{"formula": "MgF2 (101) [P42/mnm]/Ca2SnO4 (010) [Pbam]", "xc": "r2SCAN+rVV10", "work of separation [J/m²]": 0.82, "shortest distance across [Å]": 2.01, "interface dipole [eV]": 1.25}
{"formula": "Pt3Ge (112) [I4/mcm]/Co2FeAl (110) [Fm-3m]", "xc": "r2SCAN+rVV10", "work of separation [J/m²]": 4.02, "shortest distance across [Å]": 2.41, "contact potential [eV]": 0.17}